Computed values

r²SCAN+rVV10 gives a top Zn atom (originally bonded to 3 O) carrying 2 Cl and 2 py (the surface has 2 H on its O atoms; py = pyridine) on adsorbate-free wurtzite ZnO(10-10) (lateral cell area of 1.34 nm²) (remark: a state may be metastable) a Bader charge of the Zn atom of 1.26 e, a summed ligand Bader charge of -1.15 e, an outward atomic displacement of Zn of 2.32 Å, a smallest bond length linking the zinc atom to the surface of 1.94 Å and a remaining surface coordination of the Zn atom, ligands excluded of 1.